Calculated properties

| Formula | Space group | Case | Functional | Remark | Result | experiment |
|---|---|---|---|---|---|---|
| CoSi(100) | P2₁3 | outer planes as cut: Si/Co/Co/Si at depths of 0.0/0.1/1.3/1.4 Å | optB88-vdW//rev-vdW-DF2 | not checked against measurements | work function Φ 4.88 eV | CoSi (P213): work function 4.87 eV (polycrystal) |
| O/TiN(111) (1 ML in bulk-continuation N sites, 1/3 of the O present as OH) | - | intact adsorbed BCl3, θ = 1.08 nm⁻² | r2SCAN on r2SCAN+rVV10 geometries | an idealized termination | electron work function (EWF) with adsorbate 5.20 eV | - |
| isolated neutral Te–Re atom pair | - | lowest-energy electronic state found | scalar-relativistic r2SCAN | - | E_HOMO at R = 0.4 Å -5.44 eV; E_HOMO at R = 0.45 Å -5.26 eV; E_HOMO at R = 0.5 Å -5.72 eV; E_HOMO at R = 0.6 Å -3.55 eV; E_HOMO at R = 0.7 Å -2.47 eV; E_HOMO at R = 0.8 Å -3.07 eV | - |
| CH₄ on the bare nickel (111) surface | - | adsorbed as the whole molecule, 1.20 per square nanometre | vdW-DF2 | the same calculation in r2SCAN+rVV10 missed its lab check | adsorption energy (negative if bound) -0.13 eV | - |
| β-Ga2O3 | C2/m | N on O's site, on the O site with 4 Ga neighbours at a mean 2.01 Å, net spin 1 μB at charge 0 and 0 μB at charge -1, in a metastable form at charge 0 | HISS | such values missed their lab check | vertical transition energy for radiative electron capture, initial charge state 0 1.19 eV; vertical optical transition energy for electron ionization at q = -1 4.43 eV | - |
| 4H-SiC | P6₃mc | gold dopant on a carbon site (Au_C), 4H phase, 1×10²⁰ cm⁻³ defects on C h sites, charge state +3, without free-carrier scattering | PBEsol (partly with r2SCAN force constants) + T-matrix and Boltzmann transport | the same calculation in r2SCAN missed its lab check on dopants that give free carriers; the defect's scattering is probably a little low; from a small supercell, whose images affect the defect strongly | 300 K lattice thermal conductivity k⊥c 127 W m-1 K-1; c-axis lattice thermal conductivity κL at room temperature 116 W m-1 K-1 | - |
| the gas-phase ligand exchange NbI5 + AlH(CH3)2 → NbHI4 + Al(CH3)2I | - | - | CCSD(T)//ωB97X-D3(BJ) | not checked against measurements | heat of reaction ΔH at 298 K -76.0 kJ mol⁻¹ | - |
| wurtzite-structure Al₀.₆₇Sc₀.₃₃N with 8.33% of its cation sites occupied by B | - | (0001) epitaxial film, +1% biaxial strain, alloy modeled by one Al₂₈Sc₁₆B₄N₄₈ SQS | LDA | not checked against measurements | piezoelectrically stiffened longitudinal sound velocity along the c axis 7.96 km/s | - |
| C on an interstitial site of the asymmetric 48.9° Σ51 grain boundary (1 4̄ 0)/(1̄0 2̄ 7) in bcc Mo | - | site ranked 64 of 123 by stability with a machine-learned interatomic potential (1 = most stable), 0.81 solute atoms/nm² | r²SCAN | not checked against measurements | binding energy relative to the solute's most stable bulk Mo site, negative when bound -0.96 eV | - |
| aqueous conversion of [Ba(NH3)(H2O)8]²⁺ (capped square antiprismatic, singlet) to [Ba(NH3)(H2O)7]²⁺ (square antiprismatic, singlet) | - | atom balance closed with H2O(liq) | PBE0-D3(BJ)/SMD//B3LYP-D4 with no outer waters | not checked against measurements | ΔG°(25 °C) -12.2 kJ mol⁻¹ | - |
| gas-phase reaction AlH3(N(CH3)3) → AlH3 + N(CH3)3 | - | - | a collision-limit estimate on PBE0-D3(BJ) with Lindemann falloff | not checked against measurements | log10 of the upper limit to the rate constant in s⁻¹ at 300 °C in 100 Pa of N₂ 4.2 | - |
| bare Cu(111) | - | reaction HfCpCl3 → HfCl3* + C5H5* (HfCpCl3 = trichloro(cyclopentadienyl)hafnium) at a full inhibitor layer of aniline (bound by aniline → C6H6N* + ½ H2; 5.4 per nm²), 1.48 nm² cell, gas at 10 Pa | transition-state theory on optB88-vdW//r2SCAN+rVV10 | not checked against measurements; a surface atom is drawn up, over an unknown barrier; from a constrained structure, not a true saddle; with estimated vibrations | common logarithm of the forward reaction rate coefficient (per second, from the adsorbed state) at 250 °C -17.7 | - |
| non-polar orthorhombic (Pbcn) HfO2 with Ce on 6.25% of the cation sites, with the dopants filling adjacent cation planes in turn, normal to the polar phase's c axis | - | fully relaxed Hf₃₀Ce₂O₆₄ supercell | LDA | not checked against measurements | ΔE relative to the polar Pca2_1 phase 118.1 meV per formula unit | - |
| Rh | Fm3̄m | substitutional Ru (Rh site) at the 1/2⟨110⟩ dislocation of edge character, Burgers vector b = 1/2⟨110⟩, ξ = ⟨112⟩, glide on (111), linear defect density of 1 per 9.3 Å | PBEsol | - | nearest-neighbor distance of Ru in the bulk 2.66 Å; Lowdin charge of Ru, bulk 0.18 e | - |
| gaseous CH3CH2CH2CHOC(O)CH3 | - | - | ωB97M-V//ωB97X-D3(BJ) | not checked against measurements | adiabatic electron affinity (EA_a) 0.56 eV | - |
| α-cristobalite SiO2(101) with 4.9 single silanols per nm² | - | reaction O-SiMe2(NMe2)* + H2O2 → O-SiMe(NMe2)(OMe)* + H2O (oxidant's insertion; following O-H* + SiMe2(NMe2)2 → O-SiMe2(NMe2)* + HNMe2; the grafted Si is bonded to one O of the surface), 1.63 nm² cell | r2SCAN+rVV10 | not checked against measurements | precursor-state adsorption energy before reaction (negative = bound) -0.70 eV; E(separated products) − E(separated reactants) -3.58 eV; reaction energy ΔE, separated reactants → separated products, at the most favorable site found -3.77 eV; reaction energy from separated reactants to adsorbed products, before desorption -4.36 eV; E_des of the gaseous product 0.78 eV | - |